DFT results

crystal & symmetry & system & functional & remark & result \\
\hline
NaFeO2 & Pna21 & at 300 K & r2SCAN+U & - & lattice thermal conductivity along the a axis 7.1 W/mK; lattice contribution to the b-axis thermal conductivity 8.6 W/mK; κL,c 8.7 W/mK \\
PbSnTe2 & No. 123 & - & r2SCAN+rVV10 & has imaginary modes & phonon ω_min (imaginary modes negative) -41 1/cm \\